Simulation summary

PdCa2 (I4/mmm, No. 139) by LDA → theoretical band gap E_g 0.0 eV